gas-phase dissociative electron attachment e⁻ + Ti(NMe2)2(OH) → Ti(NMe2)2 + OH⁻
functional: ωB97M-V//ωB97X-D3(BJ)
remark: not checked against measurements
0 K thermochemical limit for the reaction: 3.57 eV

reactant complex of the gas-phase oxidative addition MoCp2 + SiH2Cl2 → Mo(SiH2Cl)Cp2Cl, spin triplet
functional: r2SCAN-D4//ωB97X-D3(BJ)
remark: not checked against measurements
H − H(separated reactants) at 298 K: -13.8 kJ/mol

otherwise clean GaAs(111)A-2×2, reaction CH3* → CH3(g) (desorption of a radical) at a surface Ga atom, a neighbouring As bears nothing, 1.66 nm² cell
functional: RPBE//r2SCAN+rVV10
remark: not checked against measurements
desorption energy: 1.38 eV

Ir (Fm-3m), C at a vacancy trap site, carbon with 5 Ir in its first coordination shell
functional: RPBE on rescaled r2SCAN geometries
remark: not checked against measurements
ZPE-uncorrected E_bind(C_i–vacancy) with attraction taken as positive: 0.99 eV
vacancy trap binding energy for the carbon interstitial (attraction positive, r2SCAN ZPVE included): 0.99 eV

oxygen vacancy (V_O) close to the interface between amorphous Al2O3 and amorphous InGa3Zn2O8, a-InGa3Zn2O8 side, 5.0 Å from interface 1, local coordination 2 Ga + 2 Zn
functional: r²SCAN
remark: one site in one model; the glass itself may hold the carrier; includes a wider rearrangement of the stack; not converged with the cell's size; a lower structure may be missing; the same calculation in HSE06 missed its lab check
Fermi level above the amorphous InGa3Zn2O8 VBM at which charge states +2 and 0 have equal formation energy: 1.57 eV

dimer-reconstructed Si(100)-(2×1) surface with each dimer atom capped by one H, etch step F2(g) → F (on a further Si and a further Si) + F (on the site's own Si), with the surface's Si-Si and Si-Ge parted (the first reaction of F2 near the Si-Ge back bond of (*Ge)2(*GeH)SiH; Ge in place of three of the site's Si neighbours), periodic surface cell, 1.18 nm² in area
functional: rev-vdW-DF2//r2SCAN+rVV10
remark: not checked against measurements
reaction energy with the separated reactants as the zero of energy: -5.62 eV

TiN(111) with a complete O monolayer at the would-be N positions and 1/3 ML of H bound to O, surface Ti atom (bonded to 3 O and 3 N; 1.1 Å below the surface's top heavy atom; one of 12 alike)
functional: RPBE ΔSCF on r2SCAN+rVV10 geometries
remark: its lab check passed, but had no case like this; an idealized termination
Ti 2p3/2 relative binding energy (substrate line set to zero): 0.28 eV

the aqueous cleavage of the Si-O bond of SiF3-OB(OH)3⁻ (a cluster model of borosilicate glass) by HF with H3O⁺, 3 further explicit waters, etchant at 1 mol/L, its parts already together, associative path
functional: r2SCAN-D4/SMD//B3LYP-D4
remark: this method missed its lab check
Gibbs free energy of the fourth transition state (H transfer) relative to the separated reactants at 25 °C: -39.1 kJ/mol
Gibbs free energy of the fourth intermediate (adduct) relative to the separated reactants at 25 °C: -36.3 kJ/mol
free-energy difference at 25 °C (fifth transition state, with Si–O cleavage, minus separated reactants): -22.5 kJ/mol
product-complex free energy at 25 °C, referenced to the free reactants: -39.6 kJ/mol

reaction Mo(C6H6)2* + O* → Mo(cyclo[CCHCHCHCHCH])(C6H6)* + OH* on Mo(321)
functional: harmonic transition-state theory on r2SCAN+rVV10//rev-vdW-DF2
remark: the same calculation in rev-vdW-DF2 missed its lab check on barriers
lg(kf/s⁻¹) at 200 °C, site-normalised, unit coverages: -5.5
lg(kf/s⁻¹) at 300 °C, site-normalised, unit coverages: -2.4
lg(kf/s⁻¹) at 400 °C, site-normalised, unit coverages: -0.3
common logarithm of the rate constant of the back reaction in s⁻¹ per site, at 300 °C and unit coverages: -6.7

am-SiO2 with a surface OH concentration of 4.1 per nm², N atom (in a molecule with no bond to the surface; bonded to 3 H; accepting an H bond from O, donating an H bond to O) of intact adsorbed NH3, at a coverage of 0.69/nm²
functional: r2SCAN+rVV10
remark: one small patch, and a learned potential made the glass; the surface is metastable, as it has a lower form
length of the shortest nitrogen–hydrogen bond: 1.01 Å
longest N–H bond length: 1.02 Å
acceptor···H separation in the H bond accepted from O–H: 1.58 Å
H···O distance of the donated hydrogen bond: 2.10 Å
perpendicular height above the outermost heavy atom of the adsorbate-free substrate: -0.5 Å

L21 ScNi2Ga, after r2SCAN structural relaxation
functional: PBEsol + Boltzmann transport with a constant mean free path
remark: not checked against measurements
three-axis-averaged transverse orbital Δρ/ρ(0) at Bℓ = 100 T nm (ℓ the mean free path): 0.84 %
three-axis-averaged transverse orbital Δρ/ρ(0) at Bℓ = 1000 T nm (ℓ the mean free path): 26 %
orbital Δρ/ρ (B ∥ I, three-axis average, Bℓ = 100 T nm): 0.28 %
orbital Δρ/ρ (B ∥ I, three-axis average, Bℓ = 1000 T nm): 7.3 %

wurtzite Al0.83Sc0.17N alloyed with Lu at 4.17% of the cation sites, unstressed, disorder represented by a single Al38Sc8Lu2N48 quasirandom cell
functional: r2SCAN+rVV10
remark: this method missed its lab check
ion-clamped dielectric constant perpendicular to c: 4.71
extraordinary component of the high-frequency dielectric tensor, E ∥ c: 4.90

B2 ScCd
functional: r²SCAN
a-axis lattice constant: 3.522 Å
experiment: a = 3.513 Å (CsCl type, 298 K)

amorphous Ga-Zn-O with Ga:Zn = 1:1, Zn atom (neighbours O at 1.93, 1.99, 2.01, 2.15 and 2.17 Å; nearest metal Zn at 2.76 Å; 2.98 Å from the defect) at an O vacancy holding one H (charge 0; as H on metal; the missing O was bonded to 3 Ga; nearest metals Ga at 1.8 Å, Ga at 1.9 Å, Ga at 2.3 Å, Zn at 3.1 Å and Zn at 3.2 Å)
functional: HSE06 on r2SCAN geometries
remark: a learned potential made the glass; this form is never the stable one in HSE06
s-orbital spin population in the atom's PAW sphere: 0.002 electrons
p component of the local spin magnetization in the PAW sphere: 0.003 electrons
d contribution to the atomic spin moment inside the PAW sphere: 0.002 electrons

BN (F-43m), Hf on B's site, charge +1, no free-carrier scattering
functional: r2SCAN + T-matrix and Boltzmann transport
remark: this method missed its lab check on dopants that give free carriers; the defect's scattering is probably a little low
kL (300 K, defect conc. 1e17 cm⁻³): 809 W/mK
lattice component of the thermal conductivity at 300 K with 1 × 10¹⁸ defects per cm³: 774 W/mK
lattice thermal conductivity at 300 K for a defect concentration of 1 × 10¹⁹ cm⁻³: 605 W/mK
lattice thermal conductivity (LTC) with 1 × 10^20 defects/cm^3 at T = 300 K: 251 W/mK
κL at 300 K with 1 × 10²¹ defects/cm³: 52.0 W/mK

amorphous InGaZnO4, reaction Ga-O + HF → Ga-F + H-O of one molecule with one Ga-O bond, at one 1.91 Å bond picked for a low transition state, with the attacked Ga bonded to 5 O, and the leaving O to 2 Ga and 1 In at angles of 104° and 105° to the bond
functional: r2SCAN+rVV10
remark: this method missed its lab check on reaction energies; a learned potential made the glass; other bonds change too; the search is unsure in glasses with a metal; the molecule falls apart with no barrier
reaction free energy ΔG (T = 25 °C, p = 1 bar for each gas): -0.70 eV
reaction free energy ΔG (T = 400 °C, p = 1 bar for each gas): -0.12 eV
reaction free energy ΔG (T = 900 °C, p = 1 bar for each gas): 0.63 eV

cation-terminated In0.5Ga0.5As(001)/Al2O3 heterostructure, O atom (bonded to 2 Al at 1.74 to 1.79 Å and 1 Ga at 1.92 Å; 0.6 Å into the amorphous Al2O3 from the interface) in a stack
functional: HSE06
remark: one small model of the interface; the alloy is an ordered stand-in
net charge on O from ground-state IAO population analysis: -0.86 e

amorphous In-Ga-O with In:Ga = 2:1, Ga atom (neighbours O at 1.84, 1.85, 1.90 and 2.00 Å; nearest metal In at 3.03 Å; 1.97 Å from the defect) at an O vacancy (charge +1; the missing O was bonded to 1 In and 2 Ga; nearest metals Ga at 2.0 Å, In at 2.1 Å, Ga at 2.6 Å, Ga at 2.9 Å and In at 3.6 Å)
functional: LAK on r2SCAN geometries
remark: not checked against measurements; a learned potential made the glass; the structure isn't a minimum in HSE06; it may ionize in a larger cell; the isotropic part lacks core polarization; this form is never the stable one in HSE06
isotropic average Tr(A)/3 of the ⁶⁹Ga hyperfine tensor: 555 MHz
smallest-magnitude principal component of the ⁶⁹Ga HFC tensor: 532 MHz
⁶⁹Ga hyperfine coupling Ayy (intermediate-magnitude principal value): 536 MHz
principal ⁶⁹Ga HFCC (largest in magnitude): 598 MHz

Ga dangling bond back-bonded to three N atoms near the interface of Si3N4 on the polar faces of GaN, 0.6 Å into the GaN from interface 1, the Ga face, (0001), of GaN against Si3N4, total charge 0, reaction: Ga-H + HF → Ga-F + H2
functional: HSE06 + transition-state theory with a kT/h prefactor
remark: one path at one site in one model; not checked against measurements
log10 of the reverse-reaction rate per second with zero-point vibrational energy correction, 125 °C: 2.2
log10 of the reverse-reaction rate per second with zero-point vibrational energy correction, 400 °C: 6.8

an extra In atom in amorphous SiBCN with 8% H, mean over cells' lowest sites
functional: r2SCAN+rVV10 on r2SCAN geometries
remark: not checked against measurements; the glass is a bond-switching model; the guest binds to a flaw of the glass in some cells; a charge between them is left out, as it didn't stay on the guest
E(1+/3+) - E_VBM: 0.25 eV

shorted MIM capacitor with a wurtzite Al0.67Sc0.33N(0001) dielectric and Pt(111) electrodes, 8 cation planes thick, ordered alloy with zigzag chains of the rarer cation, fcc Pt strained to fit the film, abrupt single-domain model, with 1/3 H added for each outermost cation at its top interface, polarized toward the top interface
functional: TASK on r2SCAN+rVV10 geometries
remark: the same calculation in HSE06 missed its lab check
electron barrier Φe at the interface with negative bound polarization charge: 2.37 eV
n-type Schottky barrier with polarisation pointing towards the interface: 2.65 eV
hole Schottky barrier height with polarization pointing away from the interface: 1.62 eV
hole SBH at the interface on the head side of the polarization vector: 1.34 eV

elementary step CH3NC(CH3)O* + * → CH3C(O)NCH2* + H* on Rh(111)
functional: harmonic transition-state theory on rev-vdW-DF2
remark: this method missed its lab check on barriers
log10(k1/s⁻¹), forward step, T = 200 °C: 7.0
log10(k1/s⁻¹), forward step, T = 300 °C: 7.9
log10(k1/s⁻¹), forward step, T = 400 °C: 8.6
common logarithm of the rate constant of the back reaction in s⁻¹ per site, at 300 °C and unit coverages: 6.1

gas-phase dissociation PH2(OtBu) → PH2 + OtBu
functional: ωB97M-V//ωB97X-D3(BJ)
remark: not checked against measurements
D_0: 3.39 eV

amorphous In-Ga-Zn oxide (In:Ga:Zn = 2:2:1), In atom (bonded to 5 O; 3.38 Å from the defect) at interstitial H (charge +1; as a hydroxyl; nearest metals Ga at 2.2 Å, Ga at 2.5 Å, Ga at 2.7 Å, In at 2.8 Å and Ga at 3.3 Å)
functional: r²SCAN
remark: such values missed their lab check, which had only other elements; a learned potential made the glass
¹¹⁵In quadrupolar coupling constant C_Q: -389 MHz
ηQ: 0.83